Calculated properties

silver copper sulfide Ag<sub>3</sub>CuS<sub>2</sub> (I4<sub>1</sub>/a) by r²SCAN shifted to the HSE06 gap -> refractive index n (λ → ∞) 2.84, ε<sub>∞</sub> 8.06, real part of the complex refractive index at 589 nm 3.32, optical anisotropy Δn in the long-wavelength limit 0.057, birefringence at a wavelength of 589 nm 0.214, lowest photon energy with direct absorption coefficient α<sub>dir</sub> ≥ 1 μm⁻¹ 2.13 eV
strontium cadmium zinc oxide SrCdZnO<sub>3</sub> (P2<sub>1</sub>/m) by r²SCAN shifted to the HSE06 gap -> refractive index n (λ → ∞) 2.02, ε<sub>∞</sub> 4.09, real part of the complex refractive index at 589 nm 2.10, optical anisotropy Δn in the long-wavelength limit 0.023, birefringence at a wavelength of 589 nm 0.023, lowest photon energy with direct absorption coefficient α<sub>dir</sub> ≥ 1 μm⁻¹ 2.99 eV
I1 O7 P1 Pb2 (P2<sub>1</sub>/c) by r²SCAN shifted to the HSE06 gap -> refractive index n (λ → ∞) 2.04, ε<sub>∞</sub> 4.14, real part of the complex refractive index at 589 nm 2.09, optical anisotropy Δn in the long-wavelength limit 0.068, birefringence at a wavelength of 589 nm 0.074, Abbe coefficient 29
Cu<sub>3</sub>(PO<sub>4</sub>)<sub>2</sub> (copper(II) orthophosphate) (R3) by r²SCAN shifted to the HSE06 gap -> refractive index n (λ → ∞) 1.85, ε<sub>∞</sub> 3.41, real part of the complex refractive index at 589 nm 1.91, optical anisotropy Δn in the long-wavelength limit 0.050, birefringence at a wavelength of 589 nm 0.060, Abbe coefficient 15
francium sodium holmium chloride Fr<sub>2</sub>NaHoCl<sub>6</sub> (Fm-3m) by r²SCAN+rVV10 shifted to the HSE06 gap (remark: 4f levels left out) -> refractive index n (λ → ∞) 1.70, ε<sub>∞</sub> 2.90, real part of the complex refractive index at 589 nm 1.72, Abbe coefficient 47, lowest photon energy with direct absorption coefficient α<sub>dir</sub> ≥ 1 μm⁻¹ 6.82 eV, calculated energy difference ΔE (absorption onset minus band gap) 0.14 eV
rubidium barium plutonium oxide Rb<sub>2</sub>BaPuO<sub>5</sub> (Immm) by r²SCAN shifted to the HSE06 gap -> refractive index n (λ → ∞) 1.89, ε<sub>∞</sub> 3.56, real part of the complex refractive index at 589 nm 1.93, optical anisotropy Δn in the long-wavelength limit 0.065, birefringence at a wavelength of 589 nm 0.065, Abbe coefficient 26
Ac1 Cl1 O3 Ti1 (C2/m) by r²SCAN shifted to the HSE06 gap -> refractive index n (λ → ∞) 1.97, ε<sub>∞</sub> 3.90, real part of the complex refractive index at 589 nm 2.02, optical anisotropy Δn in the long-wavelength limit 0.063, birefringence at a wavelength of 589 nm 0.066, Abbe coefficient 31
strontium titanium nitride Sr<sub>5</sub>Ti<sub>2</sub>N<sub>6</sub> (C2/c) by r²SCAN shifted to the HSE06 gap -> refractive index n (λ → ∞) 2.29, ε<sub>∞</sub> 5.23, real part of the complex refractive index at 589 nm 2.43, optical anisotropy Δn in the long-wavelength limit 0.038, birefringence at a wavelength of 589 nm 0.044, lowest photon energy with direct absorption coefficient α<sub>dir</sub> ≥ 1 μm⁻¹ 2.91 eV
Br5 Cl1 Cs2 Ru1 (I4mm) by r²SCAN+rVV10 shifted to the HSE06 gap -> refractive index n (λ → ∞) 2.04, ε<sub>∞</sub> 4.16, real part of the complex refractive index at 589 nm 2.21, optical anisotropy Δn in the long-wavelength limit 0.036, birefringence at a wavelength of 589 nm 0.085, lowest photon energy with direct absorption coefficient α<sub>dir</sub> ≥ 1 μm⁻¹ 2.62 eV
cesium sodium iron oxide CsNaFeO<sub>3</sub> (Cmcm) by r²SCAN+U shifted to the HSE06 gap -> refractive index n (λ → ∞) 2.14, ε<sub>∞</sub> 4.58, real part of the complex refractive index at 589 nm 2.46, optical anisotropy Δn in the long-wavelength limit 0.441, birefringence at a wavelength of 589 nm 1.030, lowest photon energy with direct absorption coefficient α<sub>dir</sub> ≥ 1 μm⁻¹ 1.58 eV
indium aluminum antimonide InAlSb<sub>2</sub> (R3m) by r²SCAN+rVV10 shifted to the HSE06 gap -> refractive index n (λ → ∞) 3.39, ε<sub>∞</sub> 11.5, real part of the complex refractive index at 589 nm 4.34, optical anisotropy Δn in the long-wavelength limit 0.023, birefringence at a wavelength of 589 nm 0.065, lowest photon energy with direct absorption coefficient α<sub>dir</sub> ≥ 1 μm⁻¹ 1.27 eV
C<sub>18</sub>H<sub>17</sub>NO<sub>4</sub> (P2<sub>1</sub>) by r²SCAN+rVV10 shifted to the HSE06 gap -> refractive index n (λ → ∞) 1.80, ε<sub>∞</sub> 3.22, real part of the complex refractive index at 589 nm 1.89, optical anisotropy Δn in the long-wavelength limit 0.153, birefringence at a wavelength of 589 nm 0.252, Abbe coefficient 9.2
copper zinc tantalum oxide CuZn<sub>2</sub>Ta<sub>2</sub>O<sub>8</sub> (C2/c) by r²SCAN shifted to the HSE06 gap -> refractive index n (λ → ∞) 2.02, ε<sub>∞</sub> 4.06, real part of the complex refractive index at 589 nm 2.05, optical anisotropy Δn in the long-wavelength limit 0.069, birefringence at a wavelength of 589 nm 0.075, Abbe coefficient 37
AgS<sub>2</sub>O<sub>7</sub> (silver(II) pyrosulfate) (P-1) by r²SCAN shifted to the HSE06 gap -> refractive index n (λ → ∞) 2.04, ε<sub>∞</sub> 4.14, real part of the complex refractive index at 589 nm 3.25, optical anisotropy Δn in the long-wavelength limit 0.828, birefringence at a wavelength of 589 nm 2.355, lowest photon energy with direct absorption coefficient α<sub>dir</sub> ≥ 1 μm⁻¹ 1.99 eV
H1 O3 P1 (P2<sub>1</sub>/c) by r²SCAN+rVV10 shifted to the HSE06 gap -> refractive index n (λ → ∞) 1.55, ε<sub>∞</sub> 2.40, real part of the complex refractive index at 589 nm 1.56, optical anisotropy Δn in the long-wavelength limit 0.039, birefringence at a wavelength of 589 nm 0.040, Abbe coefficient 87
potassium silver vanadium bromide KAgVBr<sub>6</sub> (C2) by r²SCAN+U+rVV10 shifted to the HSE06 gap -> refractive index n (λ → ∞) 2.20, ε<sub>∞</sub> 4.85, real part of the complex refractive index at 589 nm 2.43, optical anisotropy Δn in the long-wavelength limit 0.475, birefringence at a wavelength of 589 nm 1.423, lowest photon energy with direct absorption coefficient α<sub>dir</sub> ≥ 1 μm⁻¹ 1.25 eV
TlFeBr5 (P-1) by r²SCAN+U+rVV10 shifted to the HSE06 gap -> refractive index n (λ → ∞) 2.11, ε<sub>∞</sub> 4.44, real part of the complex refractive index at 589 nm 2.39, optical anisotropy Δn in the long-wavelength limit 0.254, birefringence at a wavelength of 589 nm 0.426, lowest photon energy with direct absorption coefficient α<sub>dir</sub> ≥ 1 μm⁻¹ 2.29 eV
rubidium cadmium chromium chloride Rb<sub>2</sub>CdCrCl<sub>6</sub> (I4/mmm) by r²SCAN+U+rVV10 shifted to the HSE06 gap -> refractive index n (λ → ∞) 1.82, ε<sub>∞</sub> 3.30, real part of the complex refractive index at 589 nm 1.96, optical anisotropy Δn in the long-wavelength limit 0.110, birefringence at a wavelength of 589 nm 0.309, lowest photon energy with direct absorption coefficient α<sub>dir</sub> ≥ 1 μm⁻¹ 2.35 eV
cesium rubidium beryllium fluoride CsRbBeF<sub>4</sub> (P2<sub>1</sub>/m) by r²SCAN shifted to the HSE06 gap -> refractive index n (λ → ∞) 1.43, ε<sub>∞</sub> 2.03, real part of the complex refractive index at 589 nm 1.43, optical anisotropy Δn in the long-wavelength limit 0.006, birefringence at a wavelength of 589 nm 0.006, Abbe coefficient 100
C<sub>16</sub>H<sub>14</sub>N<sub>4</sub>O<sub>3</sub>S (P-1) by r²SCAN+rVV10 shifted to the HSE06 gap -> refractive index n (λ → ∞) 1.86, ε<sub>∞</sub> 3.45, real part of the complex refractive index at 589 nm 1.93, optical anisotropy Δn in the long-wavelength limit 0.511, birefringence at a wavelength of 589 nm 0.610, lowest photon energy with direct absorption coefficient α<sub>dir</sub> ≥ 1 μm⁻¹ 3.65 eV
C4H5N3BrCl (P-1) by r²SCAN+rVV10 shifted to the HSE06 gap -> refractive index n (λ → ∞) 1.84, ε<sub>∞</sub> 3.39, real part of the complex refractive index at 589 nm 1.90, optical anisotropy Δn in the long-wavelength limit 0.474, birefringence at a wavelength of 589 nm 0.524, Abbe coefficient 17
cesium thallium thorium telluride Cs<sub>3</sub>TlTh<sub>2</sub>Te<sub>6</sub> (C2/m) by r²SCAN+rVV10 shifted to the HSE06 gap -> refractive index n (λ → ∞) 2.54, ε<sub>∞</sub> 6.45, real part of the complex refractive index at 589 nm 2.99, optical anisotropy Δn in the long-wavelength limit 0.227, birefringence at a wavelength of 589 nm 0.632, lowest photon energy with direct absorption coefficient α<sub>dir</sub> ≥ 1 μm⁻¹ 2.16 eV
C<sub>18</sub>H<sub>14</sub>F<sub>4</sub>N<sub>2</sub>O<sub>2</sub> (P-1) by r²SCAN+rVV10 shifted to the HSE06 gap -> refractive index n (λ → ∞) 1.75, ε<sub>∞</sub> 3.06, real part of the complex refractive index at 589 nm 1.79, optical anisotropy Δn in the long-wavelength limit 0.397, birefringence at a wavelength of 589 nm 0.436, Abbe coefficient 26
C<sub>11</sub>H<sub>8</sub>ClN<sub>5</sub>O<sub>7</sub> (P-1) by r²SCAN+rVV10 shifted to the HSE06 gap -> refractive index n (λ → ∞) 1.92, ε<sub>∞</sub> 3.70, real part of the complex refractive index at 589 nm 2.06, optical anisotropy Δn in the long-wavelength limit 0.383, birefringence at a wavelength of 589 nm 0.497, lowest photon energy with direct absorption coefficient α<sub>dir</sub> ≥ 1 μm⁻¹ 2.92 eV
thallium aluminum selenide TlAlSe<sub>2</sub> (I4/mcm) by r²SCAN+rVV10 shifted to the HSE06 gap -> refractive index n (λ → ∞) 2.78, ε<sub>∞</sub> 7.73, real part of the complex refractive index at 589 nm 3.13, optical anisotropy Δn in the long-wavelength limit 0.111, birefringence at a wavelength of 589 nm 0.083, lowest photon energy with direct absorption coefficient α<sub>dir</sub> ≥ 1 μm⁻¹ 1.87 eV
C<sub>7</sub>H<sub>7</sub>NO<sub>3</sub> (P-1) by r²SCAN+rVV10 shifted to the HSE06 gap -> refractive index n (λ → ∞) 1.86, ε<sub>∞</sub> 3.47, real part of the complex refractive index at 589 nm 1.96, optical anisotropy Δn in the long-wavelength limit 0.584, birefringence at a wavelength of 589 nm 0.746, Abbe coefficient 9.7
AgAuGa2Te4 (I-4) by r²SCAN+rVV10 shifted to the HSE06 gap -> refractive index n (λ → ∞) 3.34, ε<sub>∞</sub> 11.1, real part of the complex refractive index at 589 nm 4.20, optical anisotropy Δn in the long-wavelength limit 0.010, birefringence at a wavelength of 589 nm 0.134, lowest photon energy with direct absorption coefficient α<sub>dir</sub> ≥ 1 μm⁻¹ 0.90 eV
Au1 Ge1 O8 P2 (C2/m) by r²SCAN shifted to the HSE06 gap -> refractive index n (λ → ∞) 1.87, ε<sub>∞</sub> 3.48, real part of the complex refractive index at 589 nm 2.15, optical anisotropy Δn in the long-wavelength limit 0.124, birefringence at a wavelength of 589 nm 0.387, lowest photon energy with direct absorption coefficient α<sub>dir</sub> ≥ 1 μm⁻¹ 2.24 eV
RbCd2ScBr8 (C2/m) by r²SCAN+rVV10 shifted to the HSE06 gap -> refractive index n (λ → ∞) 1.87, ε<sub>∞</sub> 3.51, real part of the complex refractive index at 589 nm 1.93, optical anisotropy Δn in the long-wavelength limit 0.052, birefringence at a wavelength of 589 nm 0.054, Abbe coefficient 21
F1 O3 V2 (Cmcm) by r²SCAN+U shifted to the HSE06 gap -> refractive index n (λ → ∞) 2.49, ε<sub>∞</sub> 6.21, real part of the complex refractive index at 589 nm 3.18, optical anisotropy Δn in the long-wavelength limit 0.204, birefringence at a wavelength of 589 nm 0.375, lowest photon energy with direct absorption coefficient α<sub>dir</sub> ≥ 1 μm⁻¹ 2.07 eV
lanthanum bismuth oxide La<sub>2</sub>Bi<sub>7</sub>O<sub>14</sub> (P1) by r²SCAN+rVV10 shifted to the HSE06 gap -> refractive index n (λ → ∞) 2.38, ε<sub>∞</sub> 5.66, real part of the complex refractive index at 589 nm 2.30, optical anisotropy Δn in the long-wavelength limit 0.277, birefringence at a wavelength of 589 nm 0.213, lowest photon energy with direct absorption coefficient α<sub>dir</sub> ≥ 1 μm⁻¹ 1.34 eV
strontium europium gold antimonide SrEuAuSb (F-43m) by r²SCAN+rVV10 shifted to the HSE06 gap -> refractive index n (λ → ∞) 4.88, ε<sub>∞</sub> 23.8, real part of the complex refractive index at 589 nm 3.63, lowest photon energy with direct absorption coefficient α<sub>dir</sub> ≥ 1 μm⁻¹ 0.83 eV, calculated energy difference ΔE (absorption onset minus band gap) 0.31 eV, lowest photon energy with direct absorption coefficient α<sub>dir</sub> ≥ 10 μm⁻¹ 0.85 eV